First-principles data

Compound; Symmetry; Case; Functional; Remark; Result
Na2TlPS4; I-42m; (100) surface, 7.0 Å film; HISS+SOC; -; ionization potential 6.64 eV
AgInTeSe; I212121, #24; -; SOGGA; -; bulk elastic modulus 50 GPa
Cs2TeCl4Br2 (100); I4/mmm, #139; 15.1 Å thick film; PBEsol; -; γ_surf 0.08 J/m^2
BaCa3Ge2; Pmc21; -; rev-vdW-DF2; doubtful: it includes the strain energy of another functional's geometry; E_form -0.63 eV/atom
Cs2NaTlF6; Fm-3m, #225; V_Cs⁰, supercell of 40 atoms; r2SCAN; -; "average outward displacement of the defect's nearest neighbors 0.109 Å; largest displacement of a host atom 0.110 Å"
CoSn2; I4/mcm; (100) surface, 12.6 Å film; r2SCAN+rVV10; -; calculated band gap Eg 0.00 eV
YScIr (001); Pnma, #62; 4.3 Å thick film; PBEsol; -; γ_surf 0.98 J/m^2
Hf2TaS4Se2; P3m1; neutral Se-on-Ta antisite, 36-atom cell, from the pure elements; r2SCAN; doubtful: it includes the strain energy of another functional's geometry; ΔEf 3.63 eV
IrPd2Sn4; -; (10-11) slab, ~11 Å thick, indexed on the ordered crystal's axes, outermost Sn replaced by Pb; PBEsol; -; electronic density of states near the Fermi level (within about 0.2 eV) 0.486 states/eV per atom
Ca3Bi2Sb; P-31m; neutral Sb interstitial, 36-atom cell, from the pure elements; r2SCAN; doubtful; ΔEf 0.83 eV
Au3AgZn4 (11-20); R-3m, #166; 11.0 Å thick film; HSE06; -; calculated band gap Eg 0.00 eV
Pd8Zn2P; P4/mmm, #123; V_Zn⁰, supercell of 44 atoms; HSE06; -; electronic density of states near the Fermi level (within about 0.4 eV) 0.446 states/eV per atom
UPt3 (0001); P63/mmc, #194; 7.4 Å thick film; PBEsol; -; γ_surf 1.50 J/m^2
Hf2VC3; P-3m1; -; v2-sregTM; -; electronic density of states near the Fermi level (within about 0.2 eV) 0.377 states/eV per atom
Sc2AgGa2 (100); P4/mbm, #127; 6.7 Å thick film; optB88-vdW; doubtful: it includes the strain energy of another functional's geometry; γ_surf 1.61 J/m^2
LaTaN2O; Pbcm; (010) surface, 5.6 Å film; PBEsol; -; ionization potential 4.29 eV
Al5PSb4; R3m, #160; -; PBEsol; -; E_form -0.16 eV/atom
lanthanum titanium trioxide (LaTiO3); P-1, #2; La_i⁰, supercell of 30 atoms; MS0; -; electronic density of states near the Fermi level (within about 0.4 eV) 0.284 states/eV per atom
RhNiGe; F-43m, #216; -; vdW-DF2; -; electronic density of states near the Fermi level (within about 0.4 eV) 0.569 states/eV per atom
Cu2GaAsSe4 (100); I-42m, #121; 5.7 Å thick film; N12-SX; -; calculated band gap Eg 0.53 eV
Au2Ag; Cmcm, #63; -; OFR2; doubtful: it includes the strain energy of another functional's geometry; E_form -0.05 eV/atom
PtNiCu3; C2, #5; Fe_Ni, 1 out of 7; r2SCAN; -; "electronic density of states near the Fermi level (within about 0.4 eV) 0.704 states/eV per atom; near-EF spin polarization -30.04 %; net spin magnetic moment per cell 5.636 μB; maximum atom-resolved spin moment 3.347 μB"
hexagonal LaH3O3 (0001); -; 9.5 Å thick film; BLYP; -; calculated band gap Eg 4.25 eV
WPt4Cu3; I4/mmm; -; EAM (force field); without LO-TO splitting; highest optical phonon frequency at Γ 216 cm^-1